Calculated properties

RPBE predicts that oxygen vacancy (V_O) close to the interface between amorphous HfO₂ and amorphous In₃GaZn₂O₈ (1.4 Å into the amorphous HfO2 from interface 2, total charge 0, reaction: the O vacancy + H2 → 2 H on its cations) (remark: one path at one site in one model; the H2 is bound to the site; the start is hardly a minimum; not checked against measurements) has a forward barrier of 0.05 eV and a reaction energy (final less initial state) of -1.05 eV.
DFT (r2SCAN) predicts that an In atom (with a share of the trapped electrons; neighbours O at 2.14, 2.26, 2.36 and 2.56 Å; nearest metal Ga at 2.58 Å; 4.13 Å from the defect) at interstitial H (charge -1; as a hydroxyl; nearest metals Ga at 2.6 Å, Ga at 2.6 Å, Ga at 2.7 Å, Ga at 2.8 Å and Ga at 2.8 Å) in amorphous oxide of In and Ga in the atomic ratio 1:5 (remark: such values missed their lab check, which had only other elements; a learned potential made the glass; metals trap two of the electrons, and in HSE06 such forms are almost never as stable as charge +1; includes a lasting rearrangement of the glass) has a quadrupole coupling C_Q of ¹¹⁵In of -372 MHz and a field-gradient asymmetry η of 0.34.
DFT (r2SCAN) gives a Si dangling bond (backed by two Si and one O) with added OH near the interface of Al2O3 on Si(001) (0.6 Å into the Si from interface 2, the lower (001) face of Si against Al2O3) (remark: one site in one model; the passivant also bonds to other atoms; this method missed its lab check) a O-H bond length (charge state 0) of 0.970 Å, a harmonic O-H stretch wavenumber (charge state 0) of 3690 cm-1, an anharmonic O-H stretch wavenumber (charge state 0) of 3513 cm-1, a harmonic O-D stretch wavenumber (charge state 0) of 2686 cm-1 and an anharmonic O-D stretch wavenumber (charge state 0) of 2592 cm-1.
r2SCAN ΔSCF on r2SCAN+rVV10 geometries gives an S atom (bonded to C, and to 2 Ru of the surface) of intact adsorbed COS on O-precovered Ru(0001) (0.25 ML, hcp sites, 2×2) (coverage 0.99 per nm²) (remark: its lab check passed, but had no case like this; partly dissociated, with a bond stretched by over 18%; at best metastable, as a reacted form is lower) a core-level S 2p3/2 binding energy (from the Fermi level, calibrated to one measured line) of 161.99 eV.
rev-vdW-DF2//r2SCAN+rVV10 gives the etch step (*N)2(*NH)Si(NH2) + HF(g) + HF(g) → (*N)(*NH)SiF(NH2) + *NH + HF(g) (HF breaking the Si-N back bond (to *N), with a second HF as the proton's relay) on a-Si₃N₄ with 4.3 NH₂/nm² and 4.3 NH/nm² (at the Si that starts bonded to N at 1.71, N at 1.71, N at 1.81 and N at 1.85 Å, whose 1.81 Å bond breaks, 1.16 nm² cell) (remark: not checked against measurements; its edge-sharing tetrahedra may be unusually reactive; one patch of a glass that a learned potential made; one site of one small amorphous model; the surface is metastable, as it has a lower form) a reaction energy (from the separated reactants to the separated products) of -0.94 eV and a reaction energy (from the separated reactants to the adsorbed products, before desorption) of -1.48 eV.
r2SCAN with HSE06 band edges gives As at an interstitial site (Asᵢ) in HfZrO₄ in P2₁ (an ordered alloy) (remark: a lower state may be missing; an unsure finite-size correction; the host's gap may be too narrow) a transition level above valence band (+5/+3) of 2.09 eV and a transition level below conduction band (+5/+3) of 3.62 eV.
CCSD(T)//ωB97X-D3(BJ) predicts that gaseous nPrSH (name: 1-propanethiol) (remark: not checked against measurements; the ion is at best metastable) has an adiabatic electron affinity (the anion is in loosely held pieces) of -0.65 eV and an anion vertical detachment energy (the anion is in loosely held pieces) of 2.43 eV.
transition-state theory on rev-vdW-DF2//r2SCAN+rVV10 gives the reaction O-H* + GaMe3 → O-GaMe2* + CH4 (GaMe3 = trimethylgallium) at a full inhibitor layer of (dimethylamino)trimethylsilane (bound by SiMe3(NMe2) + H* → SiC3H9* + C2H7N; 2.7 per nm²) on amorphous Al₂O₃ with 7.2 OH/nm² (1.11 nm² cell, gas at 10 Pa) (remark: not checked against measurements; one patch of a glass that a learned potential made; the slab has a lower form; with estimated vibrations) a Arrhenius activation energy of the reaction from the adsorbed state (250 °C) of 0.91 eV, a log10 of the rate constant of the reaction from the adsorbed state in s⁻¹ (250 °C) of 1.2, a log10 of the reverse rate constant in s⁻¹ (250 °C) of -5.4, a Arrhenius activation energy of desorption of the gaseous product (250 °C) of 0.03 eV, a log10 of the rate constant of desorption of the gaseous product in s⁻¹ (250 °C) of 12.2 and a log10 of the reaction probability per collision (250 °C) of -10.8.
transition-state theory on PBEsol with r2SCAN+rVV10's prefactor gives one Pt atom adsorbed on two epitaxial Pt monolayers constrained to the in-plane lattice of their Ir(111) substrate (remark: not checked against measurements; the added element's arrangement is assumed) a rate per path of hopping in the easiest direction (25 °C) of 9e+07 s⁻¹, a rate per path of hopping in the easiest direction (100 °C) of 6.6e+08 s⁻¹, a rate per path of hopping in the easiest direction (250 °C) of 6.4e+09 s⁻¹ and a rate per path of hopping in the easiest direction (400 °C) of 2.3e+10 s⁻¹.
optB88-vdW//rev-vdW-DF2 gives cyclo[CH(SiH)CHCHCHCH] adsorbed on MoSi₂(112), tetragonal polymorph, Si-terminated (remark: the same calculation in rev-vdW-DF2 missed its lab check; the surface itself rearranges) a formation energy (against SiH4(g), CH4(g) and H2(g)) of 4.48 eV.
DFT (r2SCAN) gives the Si–H complex (Si_{C}–Hᵢ) in diamond (C) (charge -1, C3v symmetry, atom: the defect's H, with 1 Si and 3 C as neighbours) a single-atom (Einstein) wavenumber (stiffest axis, with all other atoms held) of 2725 cm-1, a single-atom (Einstein) wavenumber (middle axis, with all other atoms held) of 1863 cm-1 and a single-atom (Einstein) wavenumber (softest axis, with all other atoms held) of 1851 cm-1.
r2SCAN+rVV10 + transition-state theory with a kT/h prefactor gives a trivalent silicon defect bonded to three Si atoms near the interface of HfO₂/SiO₂ on Si(001) (0.6 Å into the Si from interface 4, the lower (001) face of Si against SiO2, total charge 0, reaction: Si• + H2O → Si-OH + H) (remark: one path at one site in one model; the released atom ends up bonded, not free; not checked against measurements) a log10 of the zero-point-corrected forward rate per second (at 125 °C) of 1.5, a log10 of the zero-point-corrected forward rate per second (at 400 °C) of 6.4, a log10 of the zero-point-corrected reverse rate per second (at 125 °C) of 2.8 and a log10 of the zero-point-corrected reverse rate per second (at 400 °C) of 7.2.
r2SCAN-D4/SMD//B3LYP-D4 gives the Si-Si cleavage reaction between F⁻(aq) and the Si(OH)₂F-SiH₃ cluster model of silicon (3 further explicit waters, etchant at 1 mol/L, associative path) (remark: this method missed its lab check) a Gibbs energy of the reactant complex relative to the separated reactants (25 °C) of 4.1 kJ/mol, a Gibbs energy of the first transition state relative to the separated reactants (Si-F forms, 25 °C) of 14.3 kJ/mol, a Gibbs energy of the first intermediate relative to the separated reactants (adduct, 25 °C) of -3.5 kJ/mol, a Gibbs energy of the second transition state relative to the separated reactants (Si-Si breaks, 25 °C) of 47.6 kJ/mol, a Gibbs energy of the second intermediate relative to the separated reactants (with the bond broken and a new group on the center, 25 °C) of 16.2 kJ/mol and a Gibbs energy of the product complex relative to the separated reactants (25 °C) of -109.4 kJ/mol.
DFT (r2SCAN) gives the O₂ interstitial in amorphous Ga-Zn oxide with a cation ratio of Ga:Zn = 2:1 (charge 0, as a triplet O2 molecule, with O bonded to Zn at 2.34 Å, and O bonded to no metal) (remark: a learned potential made the glass) a O-O bond length of 1.208 Å, a highest harmonic wavenumber of the defect's atoms, with the host held of 1557 cm-1 and a mean Bader charge of that O of -0.06 e.
DFT (r2SCAN) predicts that interstitial O in amorphous InGaZnO4 (charge -2, as an oxide ion, with O bonded to Ga at 1.98 Å, Ga at 2.12 Å, In at 2.12 Å, In at 2.36 Å) (remark: a learned potential made the glass) has a highest harmonic wavenumber of the defect's atoms, with the host held of 572 cm-1 and a Bader charge of that O of -1.33 e.
scalar-relativistic MP2 gives a pair of neutral Ca and Sn atoms in vacuum (lowest electronic state found, relative to the separate atoms) (remark: not checked against measurements) an interaction energy (2.2 Å apart) of 2.012 eV, an interaction energy (2.4 Å apart) of 0.297 eV and an interaction energy (2.6 Å apart) of -0.588 eV.